crystal & space group & case & functional & remark & result \\
\hline
tetragonal TiIn$_{3}$ & I4/mmm & (100) face, film thickness 8.3 Å & HISS & - & density of states N(E) averaged over approximately E$_{F}$ ± 0.2 eV 0.618 states/eV per atom \\
orthorhombic copper germanate & - & 2D sheet, 1-layer slab & rVV10 & not the ground state; doubtful: the gap is so narrow that the bands may be inverted & average electron effective mass 3.18 m_0 \\
ScAuZnIn & F-43m & (110) surface, 7.0 Å film & HSE06 hybrid DFT & doubtful: it includes the strain energy of another functional's geometry & specific surface energy 0.96 J m⁻² \\
rhombohedral Mg$_{3}$Pb$_{4}$S$_{3}$Se$_{4}$ & R3m & - & DFT (PBEsol) & - & formation enthalpy -0.85 eV per atom \\
MgZn6S3Te4 & Cm & P substituting for Te (site 3 of 4), 1 in 12 & HSE06 hybrid DFT & doubtful: it includes the strain energy of another functional's geometry & ΔE$_{sub}$ 1.64 eV \\
Cs3Rb2AuSb2 & R-3m & - & DFT (PBEsol) & - & formation enthalpy -0.47 eV per atom \\
monoclinic PdTeO$_{3}$ & P2$_{1}$/m & 2D sheet, 1-layer slab & HSE06 hybrid DFT & - & computed smallest direct gap 3.110 eV; hole effective mass m$_{h}$* harmonically averaged over directions 1.551 m_0 \\
trigonal MgPd$_{3}$Cu$_{2}$ & P$\bar{3}$m1 & (10$\bar{1}$0) face, film thickness 14.7 Å & DFT-LDA & - & workfunction 4.78 eV \\
trigonal Hf$_{2}$Se$_{3}$ & P$\bar{3}$1c & neutral vacancy on the Hf sublattice (site 2 of 3), 40-site supercell & vdW-DF-C09 & - & density of states N(E) averaged over approximately E$_{F}$ ± 0.4 eV 0.403 states/eV per atom \\
tetragonal PuIn & P4/mmm & - & r2SCAN meta-GGA & - & formation enthalpy -0.47 eV per atom \\
orthorhombic TiGe$_{3}$O$_{8}$ & Pmmm & Sb replacing Ge (site 2 of 3), 1/9 substitution & DD-RSH-CAM & doubtful & computed largest E$_{g}$ near the Fermi energy 3.521 eV; M$_{tot}$ per cell 0.000 Bohr magnetons; largest local spin magnetic moment μ$_{spin}$ 0.000 Bohr magnetons \\
orthorhombic WPd$_{5}$Pt$_{3}$ & Imm2 & - & mBEEF & doubtful: it includes the strain energy of another functional's geometry & formation enthalpy -0.18 eV per atom \\